According to HSE06@PBE, SiH in P-3m1 (-2% biaxial strain in the (0001) plane) has a calculated band gap of 2.66 eV.